According to vdW-DF-cx, CaLaZn (I4mm) has a ΘD (elastic) of 243.3 K.
At the MS-PBEl level, neon (Ne) (P63/mmc) shows a calculated Eg of 13.25 eV. As measured, Ne (solid, Fm-3m) has a band gap of 21.58 eV.
According to OFR2, Cd2Pb2SSe2Te (Amm2) (remark: doubtful) has an electron effective mass m* of 0.36 m_e.
According to r²SCAN, C4F6 (R-3m) (at 1.5 GPa) has a calculated minimum direct band gap of 6.495 eV.
At the r²SCAN level, U3ReO12 (Im-3m) (+0.75% biaxial strain in the (110) plane) (remark: doubtful: the cells may be in different spin or electronic states, so their differences needn't come from the stated change) shows a DOS near EF (about ±0.4 eV) of 0.262 states/eV per atom, a spin polarization around the Fermi energy of 66.45 %, a max. atomic spin moment ms of 0.443 μB and an energy relative to the unstrained structure of -2.237 meV atom⁻¹.
According to SevenNet-0 (machine-learned potential), Ta2NbWCo8 (P-4m2) has a minimum optical phonon frequency ω_min at the Γ point (imaginary modes negative) of 40.60 cm-1.
At the HSE level, Ba3SiBr2 (Immm) shows a calculated minimum direct band gap of 0.360 eV.
At the MACE-MPA-0 (machine-learned potential) level, NaLi2CrO4 (I-42m) (at 2.5 GPa) shows a volume of 11.2 A^3/atom.